{"compound": "HoY3Fe4Ge8O28", "space_group": "P1", "system": "interstitial F", "method": "r2SCAN+U", "remark": "4f moments left out", "binding energy of a single interstitial F atom [eV]": 0.76, "volume occupied by a single inserted F atom [Å^3]": -5.3, "change in total cell magnetisation on addition of one fluorine atom [μ_B]": 1}
{"compound": "tetragonal Ga2SiTe", "space_group": "I-42d, No. 122", "system": "F_i", "method": "DFT (r2SCAN)", "remark": "may include the filling of a band", "binding energy of a single interstitial F atom [eV]": 2.15}
{"compound": "tetragonal TaNb4C4", "space_group": "I4/m, No. 87", "system": "F_i", "method": "DFT (PBEsol)", "remark": "with one C atom pushed out of its site", "binding energy of a single interstitial F atom [eV]": 1.86, "volume occupied by a single inserted F atom [Å^3]": 6.8}
{"compound": "Zr3TiN4", "space_group": "R-3m", "system": "interstitial F", "method": "DFT (PBEsol)", "binding energy of a single interstitial F atom [eV]": -0.42, "volume occupied by a single inserted F atom [Å^3]": 10.9, "change in total cell magnetisation on addition of one fluorine atom [μ_B]": 0.00}